[PBE] tetragonal GaIn2Sn3 (I-4m2): mean density of states in a window of roughly ±0.4 eV centred on E_F = 0.581 states/eV per atom, highest phonon frequency at q = 0 for the cell used in the calculation = 142.1 cm⁻¹
[rigid-ion Morse (force field)] orthorhombic ordered Ge0.5Sn0.5O2 (Cmmm): volume per atom = 11 Å3/atom
[PBE] monoclinic Cu2H (C2/m), V_Cu^×, H-rich case, periodic cell with 36 atoms: defect formation enthalpy ΔH_f = 0.6 eV
[PBE] triclinic ordered Zr0.25Ti0.75O2 (P1), Li_i^×, 24-atom supercell: net spin magnetic moment per cell = 1.001 μB, highest spin moment of any atom = 0.273 μB
[HSE06@PBE] 3C-SiC (F-43m), (110) surface, 10.8 Å film, hydrogen-capped: calculated VBM–CBM gap = 2.8 eV; vs experimental value: bulk SiC (3C, F-43m): band gap = 2.36 eV (approximate)
[PBEsol] α-gallium oxide (R-3c): E_form = -1.9 eV/atom; vs experimental value: Ga2O3 (C2/m): formation enthalpy = -2.24 eV/atom (298 K)
[PBE] monoclinic CuILi2S3Te (Cm): volume per atom = 24 Å3/atom
[MACE-MPA-0 (machine-learned potential)] cubic Ag7AuZn8 (Pm-3m): Hill-averaged shear modulus G_H = 19.20 GPa, Hill-averaged Young's modulus = 53.78 GPa, C11 = 95.47 GPa, C12 = 87.82 GPa, C44 = 47.22 GPa, highest phonon frequency at q = 0 for the cell used in the calculation = 162.8 cm⁻¹